DFT results

| Compound | Symmetry | Theory | Electronic density of states near the Fermi level (within about 0.2 eV) [states/eV per atom] |
|---|---|---|---|
| PtSe2 | R-3m | rVV10 | 0.173 |